DFT results

Calculations on single Ni atom on free-standing monolayer 1H-MoS$_2$ with a single Mo vacancy with r²SCAN+rVV10 (remark: this method missed its lab check) yield an E$_{bind}$ at the most favourable binding site, free-atom reference, positive when bound of 7.73 eV, a penetration transition-state energy vs. free atom of -7.59 eV, a lowest-energy-site energy with respect to bulk nickel of -2.88 eV, a formation energy of the pass-through transition state, referenced to bulk Ni of -2.74 eV, an energy at the most stable site relative to an adatom on the pristine sheet of -4.46 eV and an energy change from an adatom on the pristine sheet to the transition state for crossing the sheet of -4.32 eV.